Simulation summary

According to LDA, an atomically thin sheet of trigonal HfSTe (P3m1) (5 layers) has a density of states within about 0.2 eV of the Fermi level of 0.239 states/eV per atom.